Calculated properties

formula	space group	system	method	remark	result
an O vacancy holding one H in amorphous In-Ga-Zn oxide (In:Ga:Zn = 5:1:6)	-	charge +1, with H bonded to In at 1.85 Å, In at 2.13 Å, and 2.71 Å from the nearest O	r2SCAN	a learned potential made the glass; this method's wavenumbers just missed their lab check	highest harmonic vibrational frequency of H 1479 1/cm; Bader net charge on hydrogen -0.49 e
amorphous oxide with a metal composition of In:Ga:Zn = 2:1:1	-	O atom (bonded to 2 In and 2 Zn; 3.84 Å from the defect) at interstitial H (charge -1; as H on metal; nearest metals Zn at 1.7 Å, Zn at 1.8 Å, In at 2.1 Å, In at 3.1 Å and In at 3.3 Å)	HSE06 on r2SCAN geometries	such values missed their lab check; a learned potential made the glass; usually not the lowest form at this charge	¹⁷O NMR quadrupolar coupling parameter C_Q 1.83 MHz
Pt	No. 225	free-standing (111) slab, 4.07 nm thick,, 18 monolayers, 300 K, transport along [10-1], projected onto atomic spheres	PBEsol	-	proportion of the total ballistic conductance G_bal in atomic plane 1, counting from the top 5.2 %; proportion of the total ballistic conductance G_bal in atomic plane 2, counting from the top 6.0 %; proportion of the total ballistic conductance G_bal in atomic plane 3, counting from the top 5.7 %; proportion of the total ballistic conductance G_bal in atomic plane 4, counting from the top 5.5 %; proportion of the total ballistic conductance G_bal in atomic plane 5, counting from the top 5.5 %; proportion of the total ballistic conductance G_bal in atomic plane 6, counting from the top 5.5 %
reaction Al(CH3)3* → Al(CH3)2* + CH3* on Al/Ni-terminated NiAl(110) precovered with 7.5 CH3 per nm²	-	slab area 0.94 × 10⁻¹⁴ cm² per cell	harmonic transition-state theory on r2SCAN+rVV10//rev-vdW-DF2	the same calculation in rev-vdW-DF2 missed its lab check on clean surfaces' barriers; the barrier may be too high, as the path starts above the reactants' lowest state; the saddle has no imaginary mode on a rigid slab; may be too fast, as any rise to the separated fragments isn't counted	log10 of the forward rate constant in s⁻¹ at 200 °C -1.7; log10 of the forward rate constant in s⁻¹ at 300 °C 0.3; log10 of the forward rate constant in s⁻¹ at 400 °C 1.6; common logarithm of the reaction probability per surface collision from the gas phase at 300 °C, layer blocking not included -11.3
Mo substituting for one Al atom at a depth of 4.4 Å in Al/Ir-terminated IrAl(110)	-	-	r2SCAN+rVV10 on rescaled rev-vdW-DF2 geometries	the same calculation in rev-vdW-DF2 missed its lab check on pure metals	E_sub (Mo replacing Al, solid Mo and Al as references) 3.78 eV
an O vacancy holding one H in amorphous InGaZnO4 of low density (5.24 g/cm³)	-	mean over 3 sites with 1 In + 1 Ga + 1 Zn around the site	HSE06	a learned potential made the glass; not checked against measurements	ΔE‡ of the lowest-barrier H hop among metals, defect charge +1 0.93 eV
Gd-doped rutile TiO2 with 2 Gd replacing Ti and 1 O vacancy per 16 formula units	-	space group P1, lowest-energy configuration sampled, fully relaxed at zero pressure, a ≤ b in the parent rutile frame	PBEsol	the same calculation in PBEsol on the r2SCAN+rVV10 structure missed its lab check; the rutile cell is partly reconstructed; the rutile cell can't hold a distortion that may lower it	ion-clamped dielectric constant in the a direction 6.20; bb component of the electronic dielectric tensor 6.10; high-frequency dielectric constant along c 7.03
BMe3 adsorbed on bare Ru(0001)	-	coverage 0.99 per nm², intact	vdW-DF2	the same calculation in r2SCAN+rVV10 missed its lab check	energy of adsorption, negative when adsorption is favorable -0.35 eV
reaction Co(CH3NC(CH3)NCH2)* → Co* + CH3NC(CH3)NCH2* on Co/Si-terminated CoSi(100) precovered with 6.8 SiCl per nm²	-	slab area 1.17 × 10⁻¹⁴ cm² per cell	rev-vdW-DF2	this method puts whole depositions too far uphill; the layer rearranges into a higher form than its reference, and a lower one may exist; an adsorbed state may be short-lived; the layer has a lower arrangement that the search missed	energy change of the surface reaction, each species adsorbed on its own -0.49 eV
HCl + Sb(OH)2(OSb(OH)2) → SbCl(OH)2 + Sb(OH)3 (in water)	-	undissociated solutes at 1 mol L⁻¹ in pure water, no explicit solvent molecules	ωB97M-V/SMD//B3LYP-D4	checked against only a few measurements	Gibbs free energy change for the reaction at 25 °C -50.6 kJ/mol; Δ_rE (electronic) -35.3 kJ/mol
clean nickel (111) surface	-	reaction MoO2Cl2 → MoO2Cl* + Cl* (dissociative adsorption), slab model with a 0.83 nm² lateral cell	r2SCAN+rVV10	this method missed its lab check on barriers; no saddle was found; the barrier from the intact adsorbed state is unknown	ΔE‡ (from the start of the path) 0.00 eV
Mg	No. 229	-	RPBE	not checked against measurements; the lattice has imaginary phonons at 295 K in one or more functionals	ballistic-limit conductance per cross-sectional area, current crossing the (001) plane 0.853 ×10¹⁵ S/m²; ballistic-limit conductance per cross-sectional area, current crossing the (110) plane 0.870 ×10¹⁵ S/m²; ballistic-limit conductance per cross-sectional area, current crossing the (111) plane 0.879 ×10¹⁵ S/m²; average Sharvin conductance per unit area over all plane orientations 0.872 ×10¹⁵ S/m²
zero-bias junction of FE Hf0.5Zr0.5O2(001) (Pca2_1) with W-terminated WN(0001) on both sides	-	8 cation planes in the ordered alloy film, lattice mismatch taken up by straining the NiAs-type WN, sharp-interface monodomain model, polarization relative to the cubic fluorite parent	PBEsol in Quantum ESPRESSO on r2SCAN+rVV10 geometries	not checked against measurements; the electrode is strained by up to 7.2%	electric field across the film thickness (negative when opposing the polarisation) -0.3 MV/cm
antiparallel bilayer of SnS2 on GaSe sliding from AbbA BaC to AbbA CbA stacking	-	stacking order: bottom → top, anions: uppercase, in-plane lattices: strained to match	optB86b-vdW	not checked against measurements	unit-cell parameter 3.721 Å; shift in the vacuum electrostatic potential step, Δ(V_above − V_below) 0.3 mV; switchable vertical polarization in 2D (half the absolute difference in areal dipole density between the two states) 0.001 pC/m
a free-standing (011) film of 6 cation layers cut from monoclinic (P21/c) HfO2	-	bare	r2SCAN+rVV10	not checked against measurements	average bond distance in metal layer 1 counting inward from the surface (mean of top and bottom) 2.061 Å; average bond distance in metal layer 2 counting inward from the surface (mean of top and bottom) 2.120 Å; average bond distance in metal layer 3 counting inward from the surface (mean of top and bottom) 2.124 Å
cyclo[C(CHC)CHCHCHCH](ads) on RuAl(100), Al-terminated	-	-	rev-vdW-DF2	-	shortest interfacial C–Al bond, adsorbate C to surface Al 1.94 Å; shortest interfacial C–Ru bond, adsorbate C to surface Ru 2.21 Å; longest C-C bond length in the adsorbate 1.47 Å
AlCl adsorbed on Mo(111)	-	-	detailed balance with unit sticking on optB88-vdW//rev-vdW-DF2	the same calculation in rev-vdW-DF2 missed its lab check on binding energies; some starts fell apart, so it may be short-lived	log10 k_des (s⁻¹) at 200 °C -19.4; log10 k_des (s⁻¹) at 300 °C -13.2; log10 k_des (s⁻¹) at 400 °C -8.9
Pca2₁ Hf0.5Zr0.5O2 with 9.38% Ba on cation sites, compensated by vacancies on 4.69% of O sites	-	zero stress, one Zr15Hf14Ba3O61 special quasirandom structure (SQS)	r2SCAN+rVV10	not checked against measurements; a more distorted form of the stress-free polar phase is lower	calculated band-gap energy (counting any defect levels) 4.01 eV
the gas-phase dissociation MoO2Cl(NH2) → MoO2(NH2) + Cl	-	-	PBE0-D3(BJ)//ωB97X-D3(BJ)	not checked against measurements	bond dissociation energy at 0 K 4.28 eV
the reactant complex of the gas-phase reaction Ru(chd)(CO)2 + SiH3OH → RuH(OSiH3)(chd)(CO)2	-	singlet; second reactant: a molecular model of a lone silanol, in its smallest model; surface modeled: silica; chd: 1,3-cyclohexadiene	r2SCAN-D4//ωB97X-D3(BJ)	not checked against measurements	298 K enthalpy referenced to the isolated reactants -111.2 kJ/mol
CoSi2	No. 225	CaF2-type, (111) biaxial tension, equal in-plane strains, zero out-of-plane normal stress	r2SCAN	not checked against measurements; approximate; only a few wavevectors were tested	ideal strength (true stress, limited by phonon instability) 17.5 GPa; critical biaxial engineering strain ε_c for the first instability 5.4 %
aqueous cleavage of the B-N bond of B(OH)2-NHBH2 (a cluster model of boron nitride) by HF	-	plus 3 explicit H2O, etchant conc. 1 M, proceeding associatively	PBE0-D3(BJ)/SMD//B3LYP-D4	this method missed its lab check; the change with temperature is unreliable	base-10 logarithm of the per-bond Eyring rate in s⁻¹ at 80 °C and an etchant concentration of 1 mol L⁻¹ 1.9
Pd substituting for Te in free-standing monolayer 2H-MoTe2	-	-	dielectric-dependent range-separated hybrid r2SCAN	the defect holds the carrier little better than the perfect sheet does; such values missed their lab check	(1−/2−) charge transition level above the VBM 2.11 eV; (1−/2−) charge transition level below the CBM -0.21 eV; vacuum-referenced (-1/-2) charge transition level -3.28 eV
SiCl2 adsorbed on Ni-terminated δ-Ni2Si(100) (axes b < a < c)	-	-	r2SCAN+rVV10//rev-vdW-DF2	the same calculation in rev-vdW-DF2 missed its lab check on binding energies	harmonic Gibbs free energy of adsorption at 10 Pa and 200 °C -1.89 eV; harmonic Gibbs free energy of adsorption at 10 Pa and 300 °C -1.63 eV; harmonic Gibbs free energy of adsorption at 10 Pa and 400 °C -1.37 eV